Simulation summary

1. reaction in water in which the HO₂⁻ anion oxidizes the Ge–H bond of the Ge cluster model GeH(GeH₃)₂-H, no further explicit waters, etchant at 1 mol/L, one-step oxidation: ωB97M-V/C-PCM//B3LYP-D4 (remark: this method missed its lab check; probably too high, as this functional overestimates saddles with a long O-O bond; with so few waters the separated reactants lie too high, so the etchant seems too reactive) Gibbs free energy of the transition state (Ge–O and H–O formation, Ge–H and O–O cleavage) relative to the separated reactants at 25 °C 105.1 kJ mol⁻¹
2. gas-phase reaction [In(OtBu)3]2 → 2 In(OtBu)3: PBE0-D3(BJ) (remark: not checked against measurements) dissociation enthalpy at 298 K 229.7 kJ mol⁻¹, entropy change of the reaction at 298 K and 1 bar 224 J/(mol K)
3. β-Ga2O3 (C2/m), Cu on Ga's site, charge -1, spin 1/2, on the Ga site with 6 O at a mean 2.00 Å, about C1 symmetry, nucleus: Cu with 6 O at 1.95 to 2.25 Å, part of the defect and with the most spin: r²SCAN on HSE06 geometries (remark: transition-metal guests' couplings missed their lab check; much of the isotropic part may be the PAW potential's error; the orbital term is left out, and may be large) copper-63 isotropic hyperfine parameter -197 MHz
4. gas-phase dissociation InMe3 → InMe2 + CH3: CCSD(T)//ωB97X-D3(BJ) (remark: not checked against measurements) bond dissociation energy at 0 K 2.72 eV
5. Ca2Cu2Ga (Immm), r2SCAN structure, axes a < b < c: PBEsol + Boltzmann transport with a constant mean free path (remark: the same calculation in r2SCAN missed its lab check; the mean Hall coefficient's sign depends on the scattering that is assumed; so anisotropic that a polycrystal's value can lie far from the mean) ordinary RH at 295 K (H ∥ a, low-field limit, negative if electron-like) -3.09 ×10⁻¹⁰ m³/C, low-field Hall coefficient R0 for H ∥ b at T = 295 K 3.08 ×10⁻¹⁰ m³/C, ordinary Hall coefficient R0 in the low-field limit (T = 295 K, H ∥ c, negative for electrons) 3.17 ×10⁻¹⁰ m³/C, low-field ordinary Hall constant at 295 K, averaged over field directions (positive if hole-like) 1.06 ×10⁻¹⁰ m³/C
6. gas-phase electron-impact dissociative ionization Co(CO)(NO)(PF₃) + e⁻ → PF₃⁺ + Co(CO)(NO) + 2e⁻: B2GP-PLYP-D3(BJ)//ωB97X-D3(BJ) (remark: not checked against measurements) reaction threshold energy from thermochemistry at 0 K 12.58 eV
7. Cl at the coincidence-site-lattice (CSL) interface of Cu(111) and trigonal Ta₂N(0001) with Ta termination, solute coverage 1 atom per 0.72 nm², 13:9 coincidence cell, 13.9° rotation, Ta₂N strained -1.2% and -1.2%: RPBE (remark: not checked against measurements; an idealized interface, with no sites tried inside the Ta2N) E_seg at the most favorable segregation site, relative to a substitutional site in bulk Cu (negative if bound) -0.30 eV
8. Ru(0001)-(2×2)-O surface (0.25 ML, hcp sites), reaction H2O → OH* + H* (dissociative adsorption), surface cell area 1.01 nm²: transition-state theory on RPBE//r²SCAN+rVV10 (remark: r2SCAN+rVV10 missed its lab check on barriers) common logarithm of the barrier-crossing frequency per free site, in s⁻¹, from the gas at 1 Torr and 100 °C -3.3, common logarithm of the barrier-crossing frequency per free site, in s⁻¹, from the gas at 1 Torr and 200 °C -2.1, common logarithm of the barrier-crossing frequency per free site, in s⁻¹, from the gas at 1 Torr and 300 °C -1.3, common logarithm of the barrier-crossing frequency per free site, in s⁻¹, from the gas at 1 Torr and 400 °C -0.7, log10 k (s⁻¹) for barrier crossing from the adsorbed state, 100 °C 3.5, log10 k (s⁻¹) for barrier crossing from the adsorbed state, 200 °C 5.5
9. monoclinic HfO₂, substitutional Rh on the Hf site (Rh_Hf), spin-polarized, total moment 3 μB at charge state +2 and 2 μB at charge state +1: HSE06 hybrid DFT (remark: the same atoms are lower as another defect; the spin is unsure; from an extrapolated curve; such values missed their lab check) Franck–Condon shift dFC in charge state +2, from the geometry of charge state +1 0.94 eV, S (q = +2, from the q = +1 geometry) 29
10. Al-terminated L12 Al3Sc(100) with one adsorbed C atom per cell, periodic surface cell of 134 Å²: LAK + Boltzmann transport (remark: the same calculation in r2SCAN missed its lab check on pure metals) diffuse scattering fraction 1 - p (0 for specular scattering) 0.558, resistivity increase due to surface scattering times film thickness, per surface, for thick films 15.00 μΩ cm nm, diffuse electron scattering cross section per defect 72.1 Å², excess ρ·t over the clean surface for a normalized defect density of 1 nm⁻² 19.39 μΩ cm nm
11. clean RuAl(110), O atom (bonded to C; one of 2 alike) of intact adsorbed Cr(CO)6, θ = 1.00 nm⁻²: r²SCAN on r²SCAN+rVV10 geometries (remark: at best metastable, as a reacted form is lower) ground-state QTAIM charge of O -1.13 e
12. amorphous InGaZnO_x (In/Ga/Zn molar ratio 4/1/1), O atom (neighbours In at 2.06 Å (which has 6 O), In at 2.08 Å (6 O), In at 2.11 Å (6 O)), quenched, defect-free, sample ID 3, 1 eV broadening applied, energy calibrant: measured ZnO peak: r²SCAN with half a core hole (remark: not checked against measurements; a learned potential made the glass) O K-edge σ_abs at peak 1 of 2 0.76 Mb, oxygen K-edge photoabsorption cross section at peak 2 of 2 1.13 Mb